Sr₃LaCo₄O₁₂ (Pm) by r2SCAN+U → atomic volume 12.0 A^3/atom
Ti₂Pd₃Cu₂ (C2/m) by r2SCAN meta-GGA → enthalpy of formation -0.45 eV per atom
BaPd2InGa (P4/nmm) by r2SCAN meta-GGA → 5p-projected electron count per Ba site in the occupied bands 5.9, Ba 5p-band center vs. E_F (occupied states) -13.59 eV, 4d-projected electron count per Pd site in the occupied bands 9.4, Pd 4d-band center vs. E_F (occupied states) -3.07 eV, 5s-projected electron count per In site in the occupied bands 1.4, In 5s-band center vs. E_F (occupied states) -5.59 eV
YHfPd₆ (P4/mmm) by r2SCAN meta-GGA (remark: metallic, and in good metals electrons carry most of the heat) → ratio of bulk modulus to shear modulus 2.13, longitudinal sound velocity 4.80 km s⁻¹, transverse elastic wave velocity v_t 2.58 km s⁻¹, average sound velocity 2.88 km s⁻¹, Debye temperature θ_D 337 K, κ_ph,min 0.86 W/(m·K)
Ca₄AlSn₃ (I4/mcm) by r2SCAN meta-GGA → magnitude of C_Q(Al) 0.217 MHz, frequency of the uppermost Al NQR line 0.065 MHz
Ag₂Co₂NpS₆ (C2/m) by r2SCAN meta-GGA → Np spin moment magnitude (with SOC) 2.68 Bohr magnetons, net spin magnetisation including spin-orbit coupling 2.87 μB per formula unit
Fe₆AlSi (P4/mmm) by r2SCAN meta-GGA → total magnetic moment per atom 1.81 μ_B/atom [expt.: Fe3Al0.5Si0.5 (alloy): saturation moment per atom = 1.38 μB (10 K, spontaneous magnetisation, vibrating sample magnetometer)]
Ba3Zn2As4 (C2/m) by r2SCAN+rVV10 → B_0 47 GPa
BiCm₃Sn₄O₁₄ (R3̄m) by r2SCAN meta-GGA → Cm 5f electron count per atom (filled states) 7.1, ε_5f − E_VBM (Cm, occupied states) -1.20 eV, 5s-projected electron count per Sn site in the occupied bands 0.6, normalized first moment of the occupied Sn 5s projected density of states about the VBM -6.98 eV, 5p-projected electron count per Sn site in the occupied bands 0.9, normalized first moment of the occupied Sn 5p projected density of states about the VBM -4.46 eV
CsCuScF6 (Imma) by r2SCAN meta-GGA → computed band gap 1.17 eV
FeC6O4Cl2·3H2O (C2/c) by r2SCAN+U+rVV10 → magnetic transition temperature (MFA) 12 K, Curie-Weiss temperature θ_CW 12 K
Bi2FeCrO6 (R3) by r2SCAN+U → B_0 125 GPa
K₂LiFeH₆ (P3̄m1) by HSE06 hybrid DFT → computed band gap 3.50 eV
ScInMo2O8 (P-3m1) by r2SCAN+U → electron effective mass 1.50 m_0
Ag₂WO₂F₄ (Pbcn) by HSE06 hybrid DFT → computed min. direct gap 4.27 eV, computed band-gap energy (incl. SOC) 4.18 eV, computed direct band gap with SOC 4.18 eV
MnRh₂Te₄ (Fd3̄m) by r2SCAN+rVV10 → mean Bader basin volume V_Bader of Mn 17.5 Å^3, mean Bader basin volume V_Bader of Rh 17.6 Å^3, mean Bader basin volume V_Bader of Te 30.8 Å^3